DD-RSH-CAM predicts that interstitial Cr in ceria (CeO2) [Fm-3m] (remark: this charge state isn't settled) has a distance from the Cr atom to its nearest neighbour, O (charge +6) of 1.81 Å, a distance from the Cr atom to its nearest neighbour, O (charge +5) of 1.69 Å, a distance from the Cr atom to its nearest neighbour, O (charge +4) of 1.80 Å, a distance from the Cr atom to its nearest neighbour, O (charge +3) of 1.97 Å and a distance from the Cr atom to its nearest neighbour, O (charge +2) of 2.20 Å. HSE06 ΔSCF on r2SCAN geometries gives a silicon-on-hafnium antisite defect ($\mathrm{Si_{Hf}}$) in zircon-type HfSiO$_{4}$ (charge -2, atom: O with 2 Si at 1.63 to 1.91 Å and 1 Hf at 2.22 Å, 1.9 Å from the defect) (remark: such values missed their lab check) a core-level O 1s binding-energy shift (relative to the perfect crystal) of -0.61 eV. HSE06-D3(BJ)//r2SCAN+rVV10 gives the ligand transfer F* + Al(CH3)3 → CH3* + AlF(CH3)2, which hands CH3 to a top Sr atom (originally bonded to 7 F) on SrF$_{2}$(111) (1.29 nm² cell) (remark: not checked against measurements) an adsorption energy before reaction (negative if bound) of -1.88 eV. RPBE//rev-vdW-DF2 gives the reaction Ti(CH3)2Cp2(g) + Si2Cl6(g) + 7 H2(g) → TiSi2(s) + 6 C2H4(g) + 6 HCl(g) (remark: this method missed its lab check, putting depositions too far uphill) an electronic reaction energy of 3.67 eV, a reaction free energy with each gas at 1 bar (200 °C) of 1.20 eV, a reaction free energy with each gas at 1 bar (300 °C) of 0.59 eV and a reaction free energy with each gas at 1 bar (400 °C) of 0.02 eV. B2GP-PLYP-D3(BJ)//ωB97X-D3(BJ) predicts that the dissociation of gaseous Rh(CO)(PH$_{3}$) into Rh(PH$_{3}$) and CO (remark: not checked against measurements) has a bond dissociation energy at 0 K of 1.87 eV. ωB97M-V//r2SCAN+rVV10 gives ClF$_{3}$ on fluorinated monoclinic ZrO$_{2}$($\bar{1}$11) with 18.0 F/nm² (coverage 0.75 per nm², intact) (remark: not checked against measurements; partly dissociated, with a bond stretched by over 18%; the surface is metastable, as it has a lower form; a bond of the surface opens) an adsorption energy (negative if bound) of -0.93 eV. LDA gives lanthanum-doped Hf$_{0.5}$Zr$_{0.5}$O$_{2}$ in the polar Pca2_1 phase, La on 6.25% of cation sites with compensating V_O on 1.56% of O sites ((111) film at 0% biaxial strain, one quasi-random Hf15Zr15La2O63 cell, single domain, axis 1 the long one and 3 along the polarization as counted from fluorite) (remark: not checked against measurements) an elastic constant C44 of 86 GPa, an elastic constant C55 of 84 GPa and an elastic constant C66 of 117 GPa. r²SCAN predicts that an O atom (bonded to 3 In at 2.10 Å) in amorphous mixed oxide of indium, gallium and zinc in the atomic proportions 5:1:6 (defect-free, quenched sample 2) (remark: such values missed their lab check; a learned potential made the glass) has a quadrupole coupling C_Q of ¹⁷O of 4.86 MHz and a field-gradient asymmetry η of 0.37. transition-state theory on rev-vdW-DF2//r2SCAN+rVV10 predicts that the reaction [C6H6N]* + MoO2Br2 → Br* + [C6H6N]MoO2Br at a full inhibitor layer of aniline (bound by aniline → C6H6N* + ½ H2; 4.5 per nm²) on clean (100)-oriented TiN surface (1.78 nm² cell, gas at 10 Pa) (remark: not checked against measurements; from a constrained structure, not a true saddle; in the adsorbed product the ligand only bridges to the surface; its electronic state is in doubt; other bonds change too; the top may be a constrained point on the way into the layer; with estimated vibrations) has a log10 of the net rate per site in s⁻¹, ignoring competing reactions (250 °C) of -20.8, a log10 of the net rate per site in s⁻¹, ignoring competing reactions (400 °C) of -16.5 and a log10 of the net rate per site in s⁻¹, ignoring competing reactions (550 °C) of -13.8. CCSD(T)//PBE0-D3(BJ) predicts that the gas-phase reaction Mg(NH2)2 → Mg(NH2) + NH2 (remark: not checked against measurements) has a bond dissociation enthalpy at 298 K of 352.3 kJ/mol. r2SCAN+rVV10 predicts that a shorted FeCAP made of (001)-oriented Pca21 Hf$_{0.5}$Zr$_{0.5}$O$_{2}$ and Mo(110) electrodes (8 cation planes thick, ordered alloy, bcc Mo strained to fit the film, abrupt single-domain model, polarization counted from cubic fluorite, with Nb in place of all the outermost cations and 1/2 O added for each outermost cation at its top interface, polarized toward the top interface) (remark: not checked against measurements) has an out-of-plane electric field in the film (negative if it opposes the polarization) of -0.2 MV/cm. scalar-relativistic CCSD(T) gives an isolated Ga⁰–Ga⁰ atom pair (lowest electronic state found, head-on collision, by centre-of-mass energy) (remark: not checked against measurements) a distance of closest approach (at 1 eV) of 1.854 Å, a distance of closest approach (at 3 eV) of 1.722 Å, a distance of closest approach (at 10 eV) of 1.501 Å, a distance of closest approach (at 30 eV) of 1.260 Å, a distance of closest approach (at 100 eV) of 1.004 Å and a distance of closest approach (at 300 eV) of 0.795 Å. r²SCAN predicts that trigonal SiO$_{2}$ [P3$_{1}$21, no. 152] (α-quartz structure, in biaxial tension in (10-10), equal strains in the plane, free along its normal) has a stiffness of the softest long-wavelength acoustic wave (at 22% biaxial strain) of 32.0 GPa. ωB97M-V//ωB97X-D3(BJ) predicts that gaseous V(NH2)4⁺ (cation of: tetraamidovanadium) has a ground-state spin multiplicity of 1. HSE06 (relaxed in HSE06) gives nitrogen incorporated in place of oxygen in an amorphous oxide of In, Ga and Zn in the atomic ratio 1:1:2 (at an O site originally bonded to Ga at 1.88 Å, Zn at 2.02 Å, Zn at 2.07 Å, Zn at 2.08 Å) (remark: a learned potential made the glass; not checked against measurements, and a related check on crystals missed; one site in one model; may include the glass's own relaxation) a transition level below conduction band (+1/0) of 1.61 eV and a transition level above valence band (+1/0) of 1.02 eV. optB88-vdW//rev-vdW-DF2 predicts that Rh(CH$_{2}$CHCH$_{2}$)* dissociation to Rh(CH$_{2}$CHCH)* + H* at the (211) surface of rhodium (remark: this method puts whole depositions too far uphill) has a reaction energy (each species adsorbed separately) of 0.00 eV.